Compound, Case, Theory, Remark, Relative enthalpy at 298 K (vs. separated reactants) [kJ mol⁻¹]
an intermediate of the gas-phase ligand exchange RuHCl(CO)3 + AlH3 → RuH2(CO)3 + AlH2Cl, "singlet, with both the old and the new bonds", PW6B95-D3(BJ)//ωB97X-D3(BJ), not checked against measurements, -222.4
reactant complex of the gas-phase oxidative addition MoHCp(CO)2 + N2H4 → MoH(NH2)2Cp(CO)2, calculated as a singlet, r²SCAN-D4//ωB97X-D3(BJ), not checked against measurements, -147.9
the reactant complex of the gas-phase protolysis SiF(CH3)2(N(CH3)2) + HF → SiF2(CH3)(N(CH3)2) + CH4, singlet, PBE0-D3(BJ)//ωB97X-D3(BJ), not checked against measurements, -46.0
the reactant complex of the gas-phase protolysis Mo(CH3O)2Cl3 + CH3OH → Mo(CH3O)3Cl2 + HCl, doublet, ωB97M-V//ωB97X-D3(BJ), not checked against measurements, -86.0
intermediate in the insertion BCl₃(g) + GeH₂(g) → BCl₂GeH₂Cl(g), "singlet state, off-pathway, with both old and new bonds present", ωB97M-V//ωB97X-D3(BJ), not checked against measurements, -70.5
gas-phase adduct of Ta(NH₂)I₄ with NH₃ preceding protonolysis to Ta(NH₂)₂I₃ and HI, calculated as a singlet, PBE0-D3(BJ)//ωB97X-D3(BJ), not checked against measurements, -97.3
product complex (PC) for the silylation WOF₄(g) + Si₂Cl₆(g) → WO(SiCl₃)F₃(g) + SiCl₃F(g), calculated as a singlet, ωB97M-V//ωB97X-D3(BJ), not checked against measurements, -41.4
product complex of the gas-phase abstraction Ir(acac)3 + OH → Ir(CH3C(O)CHC(CH2)O)(acac)2 + H2O, doublet; acac: acetylacetonate, PW6B95-D3(BJ)//ωB97X-D3(BJ), not checked against measurements, -127.9
reactant complex of the gas-phase oxidative addition Ru(CH3)Cp(CO) + H2O → RuH(CH3)Cp(OH)(CO), calculated as a singlet, ωB97M-V//ωB97X-D3(BJ), not checked against measurements, -64.7
gas-phase adduct of PtF₅I with HI preceding protonolysis to PtF₄I₂ and HF, triplet state, PBE0-D3(BJ)//ωB97X-D3(BJ), not checked against measurements; strong spin-orbit coupling is left out, -50.4
product complex of the gas-phase ligand exchange Al(CH3)F2 + Al(CH3)3 → Al(CH3)2F + Al(CH3)2F, calculated as a singlet, ωB97M-V//ωB97X-D3(BJ), not checked against measurements, -197.5